Simulation summary

Compound	Symmetry	System	Functional	Remark	Result
ordered Hf0.5Zr0.5O2	Pc, monoclinic	(Mg(Hf)–H(i)) defect complex, total magnetic moment 1 μB for q = 0 and 0 μB for q = -1, metastable configuration at q = -1	HISS	one charge is never the lowest (negative U); such values missed their lab check	relaxation energy (charge 0, from the geometry of charge -1) 1.52 eV; Huang Rhys factor (charge 0, from the geometry of charge -1) 39; effective phonon energy (charge 0, along the 0/-1 configuration coordinate) 34 meV; relaxation energy (charge -1, from the geometry of charge 0) 1.60 eV; Huang Rhys factor (charge -1, from the geometry of charge 0) 37; effective phonon energy (charge -1, along the 0/-1 configuration coordinate) 39 meV
β-Si3N4	-	(C(Si)–Ge(Si)) defect complex, total magnetic moment 1 μB for q = +1 and 0 μB for q = 0, metastable configuration at q = 0	DD-r²SCAN	such values missed their lab check	relaxation energy (charge 0, from the geometry of charge +1) 1.51 eV
monoclinic ZrO2	P21/c, monoclinic	C(O), 3-fold Zr-coordinated O site, mean distance 2.09 Å, total magnetic moment 0 μB for q = +4 and 1 μB for q = +3	DFT-HSE06	it has rearranged away from the named sites; such values missed their lab check	relaxation energy (charge +4, from the geometry of charge +3) 1.27 eV; Huang Rhys factor (charge +4, from the geometry of charge +3) 28; effective phonon energy (charge +4, along the +4/+3 configuration coordinate) 40 meV; relaxation energy (charge +3, from the geometry of charge +4) 1.22 eV; Huang Rhys factor (charge +3, from the geometry of charge +4) 27; effective phonon energy (charge +3, along the +4/+3 configuration coordinate) 39 meV
α-GeSe	Pnma	Cd on Ge's site	DD-RSH-CAM	a charge may not be stable; unreliable, as a larger cell changes the relaxation energy greatly	relaxation energy (hole capture at charge -1) 0.23 eV; mean phonon energy (hole capture at charge -1) 18 meV
m-HfO2	-	(F(O)–In(Hf)) defect complex, 3-fold Hf-coordinated O site, mean distance 2.08 Å, total magnetic moment 1 μB for q = -1 and 0 μB for q = -2	HISS	one charge is never the lowest (negative U); it has rearranged away from the named sites; such values missed their lab check	relaxation energy (charge -1, from the geometry of charge -2) 2.39 eV
zinc-blende BN	-	B(i), total magnetization (μB): 1 for q = 0, 0 for q = -1	DD-r²SCAN	such values missed their lab check	relaxation energy (charge 0, from the geometry of charge -1) 0.54 eV; Huang Rhys factor (charge 0, from the geometry of charge -1) 3.9; effective phonon energy (charge 0, along the 0/-1 configuration coordinate) 131 meV; relaxation energy (charge -1, from the geometry of charge 0) 0.53 eV; Huang Rhys factor (charge -1, from the geometry of charge 0) 3.8; effective phonon energy (charge -1, along the 0/-1 configuration coordinate) 132 meV
GaN	-	(Mg(Ga)–v(N)) defect complex, total magnetization (μB): 0 for q = +2, 1 for q = +1	DFT-HSE06	one charge is never the lowest (negative U); such values missed their lab check	relaxation energy (charge +2, from the geometry of charge +1) 0.86 eV; Huang Rhys factor (charge +2, from the geometry of charge +1) 37; effective phonon energy (charge +2, along the +2/+1 configuration coordinate) 20 meV; relaxation energy (charge +1, from the geometry of charge +2) 0.98 eV; Huang Rhys factor (charge +1, from the geometry of charge +2) 38; effective phonon energy (charge +1, along the +2/+1 configuration coordinate) 23 meV
Si	-	(Ga(Si)–Se(Si)) defect complex, total magnetization (μB): 0 for q = +1, 1 for q = 0	DD-r²SCAN	such values missed their lab check	relaxation energy (charge +1, from the geometry of charge 0) 0.04 eV; Huang Rhys factor (charge +1, from the geometry of charge 0) 2.1; effective phonon energy (charge +1, along the +1/0 configuration coordinate) 21 meV; relaxation energy (charge 0, from the geometry of charge +1) 0.04 eV; Huang Rhys factor (charge 0, from the geometry of charge +1) 2.0; effective phonon energy (charge 0, along the +1/0 configuration coordinate) 20 meV
ZnSe	-	Ti(Zn), total magnetization (μB): 1 for q = +1, 2 for q = 0	DD-r²SCAN	such values missed their lab check	relaxation energy (charge +1, from the geometry of charge 0) 0.33 eV; Huang Rhys factor (charge +1, from the geometry of charge 0) 14; effective phonon energy (charge +1, along the +1/0 configuration coordinate) 22 meV; relaxation energy (charge 0, from the geometry of charge +1) 0.33 eV; Huang Rhys factor (charge 0, from the geometry of charge +1) 14; effective phonon energy (charge 0, along the +1/0 configuration coordinate) 22 meV
4H-SiC	-	(F(C)–v(C)) defect complex, both on k sites of C, spin moment 1 μB in charge state 0 and 0 μB in charge state -1	HISS	such values missed their lab check	relaxation energy (charge 0, from the geometry of charge -1) 0.81 eV; relaxation energy (charge -1, from the geometry of charge 0) 0.67 eV
MgO	-	Nb(Mg), total magnetization (μB): 0 for q = +3, 1 for q = +2	DFT-r2SCAN	such values missed their lab check	relaxation energy (charge +3, from the geometry of charge +2) 1.19 eV; Huang Rhys factor (charge +3, from the geometry of charge +2) 15; effective phonon energy (charge +3, along the +3/+2 configuration coordinate) 77 meV; relaxation energy (charge +2, from the geometry of charge +3) 1.21 eV; Huang Rhys factor (charge +2, from the geometry of charge +3) 15; effective phonon energy (charge +2, along the +3/+2 configuration coordinate) 75 meV
AlN	-	(S(N)–v(Al)) defect complex, total magnetization (μB): 3 for q = +1, 2 for q = 0	HISS	the spin is unsure; such values missed their lab check	relaxation energy (charge +1, from the geometry of charge 0) 0.90 eV; Huang Rhys factor (charge +1, from the geometry of charge 0) 13; effective phonon energy (charge +1, along the +1/0 configuration coordinate) 63 meV; relaxation energy (charge 0, from the geometry of charge +1) 0.88 eV; Huang Rhys factor (charge 0, from the geometry of charge +1) 12; effective phonon energy (charge 0, along the +1/0 configuration coordinate) 66 meV
GaAs	-	(S(As)–v(As)) defect complex, total magnetization (μB): 0 for q = 0, 1 for q = -1	DD-r²SCAN	the same atoms are lower as another defect; it has rearranged away from the named sites; such values missed their lab check	relaxation energy (charge 0, from the geometry of charge -1) 0.39 eV; relaxation energy (charge -1, from the geometry of charge 0) 0.84 eV
Ge	-	(Al(Ge)–S(Ge)) defect complex, total magnetization (μB): 0 for q = +1, 1 for q = 0	DD-r²SCAN	depends on the cell's size; such values missed their lab check	relaxation energy (charge +1, from the geometry of charge 0) 0.04 eV; Huang Rhys factor (charge +1, from the geometry of charge 0) 2.9; effective phonon energy (charge +1, along the +1/0 configuration coordinate) 15 meV; relaxation energy (charge 0, from the geometry of charge +1) 0.04 eV; Huang Rhys factor (charge 0, from the geometry of charge +1) 2.6; effective phonon energy (charge 0, along the +1/0 configuration coordinate) 13 meV
c-In2O3	-	(Ga(In)–v(In)) defect complex, at In sites with 6 O neighbors (average 2.19 Å) and 6 O neighbors (average 2.19 Å), spin moment 3 μB in the +2 charge state and 2 μB in the +1 charge state	HISS	the same atoms are lower as another defect; such values missed their lab check	relaxation energy (charge +2, from the geometry of charge +1) 1.20 eV; Huang Rhys factor (charge +2, from the geometry of charge +1) 37; effective phonon energy (charge +2, along the +2/+1 configuration coordinate) 29 meV; relaxation energy (charge +1, from the geometry of charge +2) 1.26 eV; Huang Rhys factor (charge +1, from the geometry of charge +2) 36; effective phonon energy (charge +1, along the +2/+1 configuration coordinate) 32 meV
beta-Ga2O3	C2/m, monoclinic	(C(O)–v(O)) defect complex, at O sites with 4 Ga neighbors (average 2.01 Å) and 3 Ga neighbors (average 1.87 Å), spin moment 1 μB in the +3 charge state and 0 μB in the +2 charge state	DFT-r2SCAN	one charge is never the lowest (negative U); the pair isn't bound at some charges; from an extrapolated curve; such values missed their lab check	relaxation energy (charge +3, from the geometry of charge +2) 1.04 eV; Huang Rhys factor (charge +3, from the geometry of charge +2) 26